Calculated properties

- Ca3Pd2Au (P4/mmm), (110) surface, 4.9 Å film: HSE12 electronic DOS in a window of about ±0.2 eV centered on the Fermi energy 0.374 states/eV per atom